Computed values

According to PBEsol, NaCsPH (P3m1, no. 156) has a B0 of 16 GPa. According to PET-OMAD-S (machine-learned potential), GaIn4Te4Se (Imm2, no. 44) has a lowest zone-centre optic mode frequency (negative when imaginary) of 20.00 cm⁻¹. At the r2SCAN level, a neutral iridium-site vacancy in Al4NiRh2Ir (R-3m, no. 166) (32-atom cell) shows an average nearest-neighbor outward relaxation at the defect site of -0.084 Å and a maximum host-atom displacement of 0.090 Å. According to r2SCAN, a platinum substitutional on copper in copper germanium telluride (Cm, no. 8) (1 in 10) has an energy of substitution of 0.37 eV. According to PBEsol, ordered Sr4.5Ca0.5Si3 (C2/m, no. 12) has a density of states N(E) averaged over approximately EF ± 0.4 eV of 0.550 states/eV per atom. At the TASK level, IrK2Cl2Br4(001) (C2/m, no. 12) (5.8 Å film) shows a work function φ of 6.00 eV. As measured, undoped ZnSnP2 (I-42d) has a band gap of 1.62 eV. According to HSE06, a rhodium substitutional on zinc in chalcopyrite zinc tin phosphide (I-42d, no. 122) (1 in 10) has a calculated largest gap near EF of 0.494 eV and a calculated energy separation between the highest filled and lowest empty states of 0.000 eV. At the vdW-DF-cx level, a gallium substitutional on nickel in NiMg4O5 (C2/m, no. 12) (1 in 5) shows a cell spin magnetic moment of 7 Bohr magnetons and a maximum site-projected spin moment of 1.425 Bohr magnetons.